According to PBE, RuCu in C2/m has an average nearest-neighbor distance at the 12-coordinate Ru site of 2.646 Å.